Calculated properties

| formula | symmetry | system | method | remark | result |
|---|---|---|---|---|---|
| scandium zirconium germanide (ScZrGe) | P4/nmm | (001) surface, 15.0 Å film | HISS | - | D(E) averaged from about 0.2 eV below to about 0.2 eV above EF 0.308 states/eV per atom |
| hcp Ni | P63/mmc | Ir substituting for Ni, 2.78% Ir | PBEsol | - | a 2.458 Å; cell parameter along the c axis 4.030 Å; average bond length at the dopant site (12 nearest neighbors) 2.487 Å; ΔV_atom/V_atom 1.344 % |
| intermetallic Ba2SrAg | Pnma | - | MACE-MPA-0 (machine-learned potential) | without LO-TO splitting | highest optical phonon frequency at Γ 90 1/cm |
| strontium indium aluminum germanide (SrInAlGe2) | P3m1 | (11-20) surface, 8.7 Å film | HSE06 | - | E_vac − E_VBM 3.74 eV |
| intermetallic ZrTi2Mo | P4/mmm | W-on-Ti substitution, 1 in 16 | PBEsol | - | ΔE_sub 0.02 eV |
| calcium bismuth oxide (Ca4Bi6O13) | Pm | K-on-Ca substitution, 1 in 8 | HSE06 | - | ΔE_sub 4.66 eV |
| BaLaMnNbO6 | P1 | neutral O vacancy defect (site 1 of 6), 30-atom cell | HSE06 | not the ground state | computed width of the largest electronic gap close to EF 1.348 eV; computed E_gap (HOMO-LUMO) 1.348 eV; total magnetic moment per cell 13 μB; maximum spin magnetic moment on a single atom 4.367 μB |
| Lu2CCl2 | R-3m | - | LDA | - | average electron effective mass 0.44 m_0 |